First-principles data

compound, space group, theory, E − E(P63mc) [meV atom⁻¹]
3C-SiC, F-43m, PET-OMat-S (machine-learned potential), -3.92